Computed values

amorphous InGaZnO_x (In/Ga/Zn molar ratio 4/1/1), O atom (bonded to 3 In; 3.76 Å from the defect) at an O vacancy holding one H (charge -1; as H on metal; the missing O was bonded to 3 In and 1 Zn; nearest metals Ga at 1.7 Å, In at 1.7 Å, In at 2.5 Å, In at 2.9 Å and Zn at 3.2 Å) / r²SCAN (remark: such values missed their lab check; a learned potential made the glass; metals trap two of the electrons, and in HSE06 such forms are almost never as stable as charge +1) / oxygen-17 quadrupolar coupling C_Q 5.86 MHz / η (EFG) 0.66
CH₃C(C)NCHC adsorbed on the Ni(111) surface / r2SCAN+rVV10//rev-vdW-DF2 (remark: the same calculation in rev-vdW-DF2 missed its lab check) / formation energy referenced to gas-phase CH₄, NH₃ and H₂ 6.72 eV
Fe at the Σ9 (114)[1-10] symmetric tilt grain boundary in bcc Mo, one solute atom per 0.84 nm² / r²SCAN (remark: not checked against measurements) / ΔE_seg,FS from substitutional bulk Mo, minimum-energy site on either fracture surface, negative if bound -0.86 eV
gaseous CBr2I⁻, singlet, anion of: dibromoiodomethyl radical / ωB97X-D3(BJ) / C Hirshfeld charge -0.25 e / Hirshfeld charge on each Br atom -0.24 e / I Hirshfeld charge -0.27 e
transition state of the gas-phase abstraction CuCl + H → Cu + HCl, on the S = 1/2 spin surface / ωB97X-D3(BJ) / breaking Cu–Cl bond length 2.31 Å / bond order (Mayer) of the Cu–Cl bond undergoing cleavage 0.57 / length of the forming H–Cl bond 1.68 Å / Mayer bond order of the forming H-Cl bond 0.38
dissociative attachment process e + YOCl → O + YCl⁻ in the gas phase / PBE0-D3(BJ)//ωB97X-D3(BJ) (remark: not checked against measurements) / 0 K thermochemical threshold energy 5.89 eV
rutile MgF2 in P42/mnm, Fe on Mg's site / DD-RSH-CAM (remark: less sure for a partly filled d or f shell; the carriers may be the host's own; a charge may not be stable; the host's gap may be too wide; this method missed its lab check) / transition level ε(3+/1+) measured from the VBM 1.91 eV / transition level ε(3+/1+) measured down from the CBM 12.30 eV
ScPtGe in Pnma, r2SCAN structure, axes b < a < c / LAK + Boltzmann transport with a constant mean free path (remark: not checked against measurements) / transverse orbital magnetoresistance Δρ/ρ at Bλ = 100 T nm (averaged over three axes) 2.1 % / transverse orbital magnetoresistance Δρ/ρ at Bλ = 1000 T nm (averaged over three axes) 43 % / orbital Δρ/ρ (B ∥ I, three-axis average, Bℓ = 100 T nm) 1.3 % / orbital Δρ/ρ (B ∥ I, three-axis average, Bℓ = 1000 T nm) 23 %
gas-phase reaction NiBr2 → NiBr + Br / PBE0-D3(BJ) / Ni-L bond length in the reactant (L = leaving ligand, bound through Br) 2.190 Å / total Mayer-Wiberg bond order to the leaving ligand 0.77 / relaxed stretching force constant of the bond being broken 224 N/m / sum of Bader atomic charges over the leaving ligand in the reactant -0.47 e / vertical bond dissociation energy, electronic energy only 336 kJ mol⁻¹
the gas-phase dissociative ionization e⁻ + BO(OH) → BO + OH⁺ + 2 e⁻ / ωB97M-V//ωB97X-D3(BJ) (remark: not checked against measurements) / 0 K thermochemical threshold energy 19.19 eV
interstitial Sr in a-SiN:H with 20 at.% H, total cell charge 0, mean over cells of the lowest-energy site / r2SCAN+rVV10 on r2SCAN geometries (remark: not checked against measurements; the glass is a bond-switching model; the guest binds to a flaw of the glass in some cells) / solution energy with bulk strontium as the reference state -2.78 eV / solution energy relative to a free Sr atom -4.75 eV
fluorinated monoclinic ZrO2(-111), with 18.0 F per nm², reaction ZrH3* + F* + SiH4(g) → ZrH4* + SiH3F(g) at a top Zr atom (originally bonded to already come out onto the surface, 6.4 Å from its site, and has 6 F), in a rebuilt form of the surface, 1.33 nm² cell / ωB97M-V//r2SCAN+rVV10 (remark: not checked against measurements; includes a rearrangement of the surface; the surface has many rebuilt forms, and lower ones may exist; the surface is metastable, as it has a lower form) / reaction energy of the ligand's uptake 0.88 eV
Si0.5Ge0.5(100), with OH on each dimer's Si and H on its Ge, on alternate sides of the row, reaction Ge-H* + aniline → Ge-NHPh* + H2, 1.22 nm² slab cell, gas phase at 10 Pa / transition-state theory on r2SCAN+rVV10 (remark: this method missed its lab check on sticking probabilities; one random arrangement of the alloy; with estimated vibrations) / log10 of net reaction events per site per second at 150 °C, disregarding competing reactions -13.6 / log10 of net reaction events per site per second at 250 °C, disregarding competing reactions -11.2 / log10 of net reaction events per site per second at 350 °C, disregarding competing reactions -9.6 / log10 of net reaction events per site per second at 450 °C, disregarding competing reactions -8.5
monoclinic P21/c HfO₂ with 6.25% anion-site N doping and 3.12% of O sites vacant for charge compensation, unstrained Hf₃₂O₅₈N₄ supercell / r²SCAN (remark: not checked against measurements) / pseudocubic short-axis length 5.133 Å / length of the middle pseudocubic axis 5.177 Å / length of the longest pseudocubic cell edge 5.305 Å
amorphous Ga-Zn mixed oxide with a molar Ga-to-Zn ratio of 1:5, O atom (bonded to 4 Zn at 1.95 to 2.07 Å), non-defective cell, melt-quench realization 1 / r²SCAN (remark: such values missed their lab check; a learned potential made the glass) / oxygen-17 quadrupolar coupling C_Q -1.66 MHz / η (EFG) 0.45
CuAu-I ordered InGaAs₂ in P-4m2, No. 115, vacancy–hydrogen complex (V_In–Hᵢ), In and Ga in alternate (001) planes (the real alloy is mostly random), charge -2, atom: As with 1 H at 1.51 Å, 2 Ga at 2.49 Å and 1 In at 2.64 Å, 1.5 Å from the defect / r2SCAN ΔSCF (remark: such values missed their lab check; one k-point can split like atoms by about 0.3 eV) / As 3d core-level binding energy shift from the defect-free crystal 0.04 eV / initial-state As 3d binding-energy shift with respect to the pristine crystal -0.17 eV / ΔEB(As 3d) due to final-state effects (vs. the pristine host) 0.21 eV
GaN, iron–vacancy complex (Fe_Ga–V_N), charge +1, spin 5/2, about Cs symmetry, nucleus: Ga with 4 N at 1.94 to 1.96 Å, 3.19 Å from the atom with the most spin, mean of 2 alike / r2SCAN on HSE06 geometries (remark: the isotropic part lacks core polarization; in a test radical the isotropic part was over 25% off the all-electron value) / gallium-69 contact hyperfine constant 8.83 MHz / axial hyperfine coupling constant b of ⁶⁹Ga (with A∥ = a + 2b) 1.31 MHz
Al in Fm-3m, No. 225, Pb_Al at the (111) intrinsic stacking fault, relative to the bulk site / r2SCAN (VASP) (remark: not checked against measurements) / site energy at 1.2 Å from the fault center (hexagonal stacking) -0.121 eV / E_site at d = 3.5 Å from the fault center (cubic layer) -0.011 eV / E_site at d = 5.8 Å from the fault center (cubic layer) -0.022 eV / E_site at d = 10.4 Å from the fault center (cubic layer) 0.001 eV
vacant N site near the junction of Si₃N₄ with the (001) surface of Si, 2.1 Å into the amorphous Si3N4 from interface 1, total charge +1, reaction: among the atoms of the N vacancy + H2, a step that breaks Si-Si and H-H and forms Si-H and Si-H / HSE (remark: one path at one site in one model; not checked against measurements) / reaction energy -1.23 eV
gaseous TaCl(OMe)⁺, triplet, cation of: chloro(methoxo)tantalum / r2SCAN-D4//ωB97X-D3(BJ) (remark: the singlet is spin-contaminated, so the true gap is probably about twice this) / Eel(S = 0) − Eel(S = 1) 0.13 eV
monoclinic HfO₂ in P2₁/c, No. 14, aluminum–nitrogen complex (Al_Hf–N_O), charge +3, spin 1/2, on the O site with 3 Hf at a mean 2.08 Å, about C1 symmetry, nucleus: N with 2 O at 1.30 to 1.35 Å, 1 Al at 1.92 Å and 1 Hf at 2.84 Å, part of the defect and with the most spin / PBEsol on HSE06 geometries / isotropic hyperfine parameter A_iso of ¹⁴N 24.2 MHz / dipolar hyperfine coupling T of ¹⁴N (A∥ = A_iso + 2T) 29.8 MHz / e²Qq/h (¹⁴N) 4.71 MHz / local spin population from Voronoi analysis 0.507 electrons
Mg:ZnO (layered hexagonal, held planar, 25 cat.% Mg, full dopant columns along [0001]), unstrained Zn₃₆Mg₁₂O₄₈ supercell / GGA-PBEsol (remark: not checked against measurements) / total energy relative to the wurtzite structure 74.5 meV per formula unit
interstitial hydrogen in amorphous indium gallium zinc oxide (In:Ga:Zn = 10:1:1), 177-atom model no. 1 / r²SCAN (remark: a learned potential made the glass; not checked against measurements; the RPA puts such levels lower in energy; the trap may ionise in a larger cell) / depth of the thermodynamic transition level ε(+1/-1) below the CBM, using the most stable site for each charge -1.20 eV
β-Mn-type Mo₃Al₂C, structure optimized with r2SCAN / LAK + Boltzmann transport with a constant mean free path (remark: the same calculation in r2SCAN missed its lab check) / Hall carrier concentration nH at 295 K (from the magnitude of the mean RH) 0.638 ×10²² cm⁻³ / μH/λ at 295 K (mean free path λ in nm) 4.07 cm² V⁻¹ s⁻¹
HF₂⁻ attack on Si(OH)₃-OH in aqueous solution with Si–O bond cleavage, 1 further explicit water, etchant at 1 mol/L, associative path / PBE0-D3(BJ)/SMD//B3LYP-D4 (remark: this method missed its lab check; with so few waters the separated reactants lie too high, so the etchant seems too reactive) / G_rel of the reactant complex (RC) at 25 °C, with the infinitely separated reactants set to zero 4.3 kJ mol⁻¹ / Gibbs energy of activation Δ‡G for TS1 measured from the isolated reactants (formation of the Si-F bond, 25 °C) 42.9 kJ mol⁻¹ / ΔGIM relative to the sum of the isolated reactants (adduct intermediate, T = 25 °C) 26.5 kJ mol⁻¹ / free energy of the second transition state (Si–O bond breaking and hydrogen transfer) with respect to the isolated reactants at 25 °C 31.1 kJ mol⁻¹ / Gibbs energy ΔG of the post-reactive complex relative to the reactants at infinite separation (25 °C) -3.8 kJ mol⁻¹
fluorite-type CoSi₂ in Fm-3m, No. 225, structure optimized with r2SCAN / LAK + Boltzmann transport with a constant mean free path (remark: not checked against measurements) / transverse orbital magnetoresistance Δρ/ρ at Bλ = 100 T nm (averaged over three axes) 0.16 % / transverse orbital magnetoresistance Δρ/ρ at Bλ = 1000 T nm (averaged over three axes) 6.2 % / orbital Δρ/ρ (B ∥ I, three-axis average, Bℓ = 100 T nm) 0.12 % / orbital Δρ/ρ (B ∥ I, three-axis average, Bℓ = 1000 T nm) 4.8 %
amorphous InGaZnO₄ generated with a cooling rate of 3 K/ps, O atom (neighbours Ga at 1.88 Å (which has 4 O), Ga at 1.94 Å (4 O), Zn at 2.18 Å (4 O), In at 2.31 Å (5 O); 2.68 Å from the defect) at an O vacancy (charge +2; the missing O was bonded to 1 In, 2 Ga and 1 Zn; nearest metals In at 2.2 Å, Zn at 2.4 Å, Ga at 2.5 Å, Ga at 2.8 Å and In at 3.1 Å) / r²SCAN (remark: such values missed their lab check; a learned potential made the glass) / oxygen-17 quadrupolar coupling C_Q -3.67 MHz / η (EFG) 0.71
pristine Ru(0001), reaction Hf(MeCp)2Me(OMe) → C14H19HfO* + H* (by C-H scission; Hf(MeCp)2Me(OMe) = methoxo(methyl)bis(methylcyclopentadienyl)hafnium) at a full inhibitor layer of ethanol (bound by EtOH → C2H5O* + ½ H2; 5.7 per nm²), 1.57 nm² slab cell, gas phase at 10 Pa / transition-state theory on rev-vdW-DF2//r2SCAN+rVV10 (remark: not checked against measurements; an unconfirmed saddle; assumes that the H is carried off; with estimated vibrations) / log10 of net reaction events per site per second at 150 °C, disregarding competing reactions -17.9 / log10 of net reaction events per site per second at 250 °C, disregarding competing reactions -15.3 / log10 of net reaction events per site per second at 350 °C, disregarding competing reactions -13.6
heavily chlorine-doped β-Ga₂O₃ (C2/m) with dopants occupying 2.78% of the oxygen sites (1.6×10²¹ atoms/cm³), periodic array of neutral dopants, site beside 3 Ga (1 of them tetrahedral), at the undoped r2SCAN lattice, second-lowest competing form, moved to the site beside 3 Ga (2 of them tetrahedral), site symmetry m / r²SCAN (remark: not checked against measurements) / energy relative to the preferred form with site symmetry m 0.82 eV / average bond length around Cl 2.274 Å / shortest bond length around Cl 2.251 Å / maximum nearest-neighbor (NN) distance d_max of Cl 2.319 Å / deviation of the chlorine position from the ideal site 0.14 Å
breakdown of CH₂N(CH₂)CH₂C(CH₂)O already adsorbed on copper (111) into CH₂C(CH₂)O* and CH₂NCH₂* / harmonic transition-state theory on optB88-vdW//rev-vdW-DF2 (remark: the same calculation in rev-vdW-DF2 missed its lab check on barriers) / lg(k_fwd/s⁻¹) at 200 °C 4.0 / lg(k_fwd/s⁻¹) at 300 °C 5.6 / lg(k_fwd/s⁻¹) at 400 °C 6.8 / log10 kb (s⁻¹ per site, unit coverages) at 300 °C 4.5
monoclinic ZrO2 in P21/c, Ge on Zr's site, charge +1, spin 1/2, about C1 symmetry, nucleus: Zr with 7 O at 2.03 to 2.22 Å, 2.21 Å from the atom with the most spin / DD-PBE0 on HSE06 geometries (remark: the isotropic part lacks core polarization) / ⁹¹Zr anisotropic hyperfine coupling constant b (A∥ = a + 2b) -0.53 MHz
bare W(110), surface W atom (bonded to H and 10 W; level with the adsorbate-free surface's top heavy atom; one of 3 alike) beside reacted Ta(NMe2)5 (split into C8H24N4Ta (on W) and C2H6N (on W)), coverage 0.88 per nm² / r2SCAN+rVV10 (remark: other products may be lower) / d_W-H 2.21 Å / min. W-W bond distance 2.66 Å / longest W-W bond distance 3.17 Å